DFT results

Formula & Case & Functional & Remark & Result \\
\hline
amorphous Al2O3 with 7.2 F per nm² & reaction Ru(tmm)(CO)3 → Ru(tmm)(CO)2* + CO (Ru(tmm)(CO)3 = tricarbonyl(trimethylenemethane)ruthenium), 1.11 nm² cell, gas at 10 Pa & transition-state theory on r²SCAN+rVV10 & this method missed its lab check on sticking probabilities; one patch of a glass that a learned potential made; the slab has a lower form & Arrhenius activation energy of the surface reaction starting from the adsorbed state at 250 °C 1.58 eV; log10 of the prefactor of the reaction from the adsorbed state in s⁻¹ at 250 °C 13.0; lg(k/s⁻¹) for the reaction starting from the adsorbed state, 250 °C -2.2; log10(k_−1/s⁻¹) for the reverse step at 250 °C 10.2; log10 of the reaction probability at 250 °C -10.4 \\
bare (0001) face of ruthenium & reaction MoO2Cl2 → MoOCl2* + O* at a full inhibitor layer of ethanol (bound by EtOH → C2H5O* + ½ H2; 5.7 per nm²), less one molecule per cell,, 1.57 nm² surface unit cell, gas-phase pressure of 10 Pa & transition-state theory on rev-vdW-DF2//r²SCAN+rVV10 & not checked against measurements; from a constrained structure, not a true saddle; its electronic state is in doubt; the adsorbed precursor is ionized, so this holds only at about one per cell; the inhibitors move aside, over an unknown barrier; the rate leaves out the wait in a deeper state, so may be far too fast; the top may be a constrained point on the way into the layer; with estimated vibrations & Arrhenius activation energy of the surface reaction starting from the adsorbed state at 400 °C 0.08 eV; lg(k/s⁻¹) for the reaction starting from the adsorbed state, 400 °C 11.6 \\
amorphous SiO2 with 4.1 OH per nm² & reaction O-H* + HfCl4 → O-HfCl3* + HCl at a full inhibitor layer of tris(dimethylamino)(methyl)silane (bound by SiMe(NMe2)3 + H* → SiC5H15N2* + C2H7N; 1.4 per nm²), 1.45 nm² cell, gas at 10 Pa & transition-state theory on optB88-vdW//r²SCAN+rVV10 & not checked against measurements; one patch of a glass that a learned potential made; the slab has a lower form; with estimated vibrations & Arrhenius activation energy of the surface reaction starting from the adsorbed state at 250 °C 0.70 eV; lg(k/s⁻¹) for the reaction starting from the adsorbed state, 250 °C 6.4; log10 of the reaction probability at 250 °C -2.8 \\
bare Cu(111) & reaction C5H7O2* + H2O → Hacac + OH* at a full inhibitor layer of acetylacetone (enol) (bound by Hacac → C5H7O2* + ½ H2; 2.7 per nm²), 1.48 nm² cell, gas at 10 Pa & transition-state theory on rev-vdW-DF2//r²SCAN+rVV10 & r2SCAN+rVV10 missed its lab check on layers' densities and losses; an upper limit; from a constrained structure, not a true saddle; includes a rearrangement of the surface; with estimated vibrations & Arrhenius activation energy of the surface reaction starting from the adsorbed state at 250 °C 0.65 eV; lg(k/s⁻¹) for the reaction starting from the adsorbed state, 250 °C 9.4 \\
bare C54 TiSi2(001) surface & reaction HfCl4 → HfCl3* + Cl* at a full inhibitor layer of pyridine (bound by pyridine → C5H4N* + H*; 3.8 per nm²), less one molecule per cell,, 1.57 nm² surface unit cell, gas-phase pressure of 10 Pa & transition-state theory on optB88-vdW//r²SCAN+rVV10 & not checked against measurements; a higher saddle may lie on the way; the slab has a lower form; with estimated vibrations & Arrhenius activation energy of the surface reaction starting from the adsorbed state at 250 °C 0.61 eV; lg(k/s⁻¹) for the reaction starting from the adsorbed state, 250 °C 7.3; log10(k_−1/s⁻¹) for the reverse step at 250 °C 12.7; lg(r_f / s⁻¹) per site, reverse reaction excluded, T = 250 °C 2.5 \\
bare (110) face of tungsten & reaction [C6H13S]* + Mo(CO)6 → [C6H13S]Mo(CO)5* + CO at a full inhibitor layer of hexanethiol (bound by HexSH → C6H13S* + ½ H2; 6.1 per nm²), 1.48 nm² surface unit cell, gas-phase pressure of 10 Pa & transition-state theory on r²SCAN+rVV10 & not checked against measurements; a higher saddle may lie on the way; from a constrained structure, not a true saddle; the top may be a constrained point on the way into the layer; with estimated vibrations & Arrhenius activation energy of the surface reaction starting from the adsorbed state at 250 °C 2.03 eV; log10 of the prefactor of the reaction from the adsorbed state in s⁻¹ at 250 °C 10.0; lg(k/s⁻¹) for the reaction starting from the adsorbed state, 250 °C -9.6; log10(k_−1/s⁻¹) for the reverse step at 250 °C 7.8; log10 of the reaction probability at 250 °C -24.4 \\
amorphous TiO2 with 4.1 OH per nm² & reaction O-H* + Hf(NMe2)4 → O-Hf(NMe2)3* + HNMe2 (Hf(NMe2)4 = tetrakis(dimethylamido)hafnium), 1.46 nm² cell, gas at 10 Pa & transition-state theory on r²SCAN+rVV10 & this method missed its lab check on sticking probabilities; one patch of a glass that a learned potential made & Arrhenius activation energy of the surface reaction starting from the adsorbed state at 250 °C 0.25 eV; log10 of the prefactor of the reaction from the adsorbed state in s⁻¹ at 250 °C 14.7; lg(k/s⁻¹) for the reaction starting from the adsorbed state, 250 °C 12.3; log10(k_−1/s⁻¹) for the reverse step at 250 °C 3.0; log10 of the reaction probability at 250 °C 0.0 \\
amorphous HfO2 with 6.7 OH/nm² & reaction O-H* + HfCp(NMe2)3 → O-Hf(C5H5)(NMe2)2* + HNMe2 (HfCp(NMe2)3 = (cyclopentadienyl)tris(dimethylamido)hafnium) at a full inhibitor layer of 3-hexyne (bound by hexyne + H* → C6H11*; 2.5 per nm²), 1.19 nm² surface unit cell, gas-phase pressure of 10 Pa & transition-state theory on ωB97M-V//r²SCAN+rVV10 & not checked against measurements; a surface atom is drawn up, over an unknown barrier; an unconfirmed saddle; one patch of a glass that a learned potential made; with estimated vibrations & Arrhenius activation energy of the surface reaction starting from the adsorbed state at 250 °C 2.12 eV; lg(k/s⁻¹) for the reaction starting from the adsorbed state, 250 °C -12.3; log10(k_−1/s⁻¹) for the reverse step at 250 °C 5.4; log10 of the reaction probability at 250 °C -24.0 \\